First-principles data

formula, space group, case, method, remark, result
TiV2, "Fd-3m, cubic", "neutral vanadium vacancy (Vac_V), 24-atom supercell, Ti-rich conditions", WC, doubtful: it includes the strain energy of another functional's geometry, formation energy 1.21 eV
Sc2SeSTe, "Cm, monoclinic", -, TM, doubtful, electron effective mass 0.49 electron masses
FeB-type zirconium monogermanide, -, -, r2SCAN+D3(BJ), -, volume 18.5 Å³ per atom
Cu2HfS2Se, "C2/m, monoclinic", -, PBEsol, -, calculated smallest direct gap 0.758 eV
ordered Cd0.5Zn0.5Se, "R3m, rhombohedral", "(11-20) face, film 4.1 angstroms in thickness", HSE06, -, electron affinity 3.37 eV
Mo2Ir5Pt, "Amm2, orthorhombic", "Mo-site Ti (Ti_Mo) (site 2 of 2), substitution level 1/8", HSE06, doubtful: it includes the strain energy of another functional's geometry, substitution energy -2.44 eV
Co3Ni, Pmmn, "(001) surface, 12.8 Å film", optB88-vdW, -, work function 4.61 eV
Mn2CuAs2O8, P-1, -, PET-OMat-S (machine-learned potential), -, shear modulus (Hill average) 26.53 GPa; Young's modulus (Hill average) 68.94 GPa; Poisson's ratio (Hill average) 0.299; longitudinal speed of sound in a polycrystal 4.648 km/s; transverse speed of sound in a polycrystal 2.489 km/s; elastic Debye temperature 347.9 K
Au5Ag4Zn4, P-1, "neutral Au-on-Ag antisite, 26-atom cell, from the pure elements", r2SCAN+SOC, doubtful: it includes the strain energy of another functional's geometry, formation energy -0.18 eV
Cu2HfSe3, "P21/m, monoclinic", "2D slab, 2-layer", vdW-DF-C09, -, calculated smallest direct gap 0.492 eV
Co3Cu, R-3m, "(11-20) surface, 4.9 Å film", r2SCAN+rVV10, -, calculated band gap 0.00 eV
δ-Al3Ni2, -, "Ni-site Mo (Mo_Ni), substitution level 1/12", r2SCAN, -, substitution energy 3.18 eV
Pt2AgB, "P21/m, monoclinic", "(110) face, film 12.5 angstroms in thickness", r2SCAN+SOC, -, density of states within about 0.2 eV of the Fermi level 0.292 states/eV per atom
CrZrCN, "R3m, rhombohedral", "(11-20) face, film 7.9 angstroms in thickness", PBEsol, not the ground state; doubtful, work function 3.19 eV
Fe2Co3Ni2, -, "(100) slab, thickness: approx. 8 Å, indexing: ordered cell, substitution: Cu for outermost Fe", PBEsol, -, calculated band gap 0.00 eV
Ge6SnSe8, "R-3, rhombohedral", "2D slab, layer number N = 1", rVV10, -, cleavage energy 0.38 J/m²